[r²SCAN+rVV10, from the Fermi surface] Ag6Sr5Te2 (R-3m): mean plasma frequency = 3.67 eV
[r²SCAN] SnScCs (P6_3/mmc): volume = 45.1 Å³/atom
[a calculation of effective masses (r²SCAN on HSE06's structure, without spin-orbit coupling)] MgKP (P4/nmm): hole mass in the lightest direction = 0.65 mₑ, hole mass in the heaviest direction = 13.87 mₑ, holes' distance to the next band at their edge = 0.00 eV, electrons' least distance to the next band, among the states near their edge = 0.19 eV, holes' least distance to the next band, among the states near their edge = 0.00 eV, mean mass of the heavier carrier in r2SCAN = 0.96 mₑ
[HSE] LuIO5H2 (P1): computed band gap = 4.79 eV
[r²SCAN] TlRb2Ge3F9 (P3c1): formation energy = -2.45 eV/atom
[r²SCAN+rVV10] SbSBr (antimony sulfide bromide) (Pnma): density-of-states mass of the electrons = 1.49 mₑ, electron mass in the lightest direction = 0.26 mₑ, electron mass in the heaviest direction = 1.76 mₑ, electrons' distance to the next band at their edge = 0.22 eV, density-of-states mass of the holes = 1.51 mₑ, hole mass in the lightest direction = 0.87 mₑ
[r²SCAN+rVV10] Ga12Rb2Se13 (P-6): lowest optical vibration at Γ = 33 cm⁻¹, highest vibration at Γ, with the longitudinal shift = 308 cm⁻¹
[PBEsol, quasi-harmonic to first order] ScSiB (P-6m2): mean linear thermal expansion at 300 K by PBEsol = 8.7 10⁻⁶/K, mean linear thermal expansion from 300 to 1000 K by PBEsol = 10.3 10⁻⁶/K, mean Grüneisen parameter at 300 K by PBEsol = 1.47
[Boltzmann equation in PET-MAD, on a structure that the potential relaxed and DFT didn't] Hf5N4Se4 (P2/m), temperature: 300: mean lattice thermal conductivity at 300 K by the Boltzmann equation in a learned potential = 5.87 W/(m K), lattice thermal conductivity in its best direction at 300 K by the Boltzmann equation in a learned potential = 8.36 W/(m K), lattice thermal conductivity in its worst direction at 300 K by the Boltzmann equation in a learned potential = 3.09 W/(m K), ratio of the best direction's lattice thermal conductivity to the worst's at 300 K by the Boltzmann equation in a learned potential = 2.71, mean lattice thermal conductivity with one isotope of each element at 300 K by the Boltzmann equation in a learned potential = 6.01 W/(m K), mean width of the phonons, as a share of their frequency, at 300 K by the Boltzmann equation in a learned potential = 0.9 %
[r²SCAN+rVV10] Hg2Sb3Br (C2/c) (remark: without LO-TO splitting): highest zone-center phonon = 185 cm-1
[r²SCAN+rVV10] Ag3Pt2 (P6_3/mmc): density = 14.85 g/cm³, energy above competing phases = 50 meV/atom, cohesive energy = 4.37 eV/atom, states at Fermi level = 0.46 per eV per atom
[derived from strained cells' stresses (r²SCAN+rVV10)] TlInSe2 (R3m), temperature: 600, carriers: electrons, doping: 19: speed of longitudinal sound = 3.2 km/s